Simulation summary

crystal; space group; functional; result
R-3c Ti2O3(01-12) on P6/mmm BaAg5(11-21); -; r2SCAN+rVV10; "work of separation 1.18 J/m^2; shortest film–substrate distance 2.57 Å; work function of the film minus that of the substrate -0.399 eV"
Mg2S3Zn; Cc; derived from HSE06 and from an estimate of the branch point (r2SCAN+rVV10); shifted charge neutrality level (CNL) relative to the CBM -1.709 eV